First-principles data

PBEsol (partly with r2SCAN force constants) + T-matrix and Boltzmann transport run on 3C-SiC in F-43m, Cd-on-Si substitution, defect density 1e20 cm-3, +1 charge state, 3 unpaired spins, 300 K, BTE-RTA, electron-phonon scattering not included (remark: the same calculation in r2SCAN missed its lab check on dopants that give free carriers; the defect's scattering is probably a little low; leaves out scattering by the defect's spin or reorientation; may not be converged in the phonon mesh; from a small supercell, whose images affect the defect strongly; sensitive to a small gap between the defect's levels) finished: frequency up to which the spectral thermal conductivity integrates to 50% of κ_lat = 2.9 THz, phonon mean free path at 50% cumulative thermal conductivity = 220 nm